Simulation summary

We ran DFT (r2SCAN) on LiBF4 in Cmcm and found that its formation energy with respect to competing phases is 8 meV/atom.
We ran Boltzmann equation in PET-MAD, on a structure that the potential relaxed and DFT didn't on ordered Cs$_{0.5}$Na$_{0.5}$P in P2$_1$2$_1$2$_1$, no. 19 (temperature: 300) and found that its MLIP-BTE fraction of phonon thermal conductivity arising from intermode tunneling at 300 K is 28 %, its proportion of heat-carrying phonon scattering due to 4-phonon interactions at 300 K (Peierls-Boltzmann equation, machine-learning force field) is 25 % and its Λ$_{50}$ at 300 K (phonon BTE, MLIP) is 4.9 nm.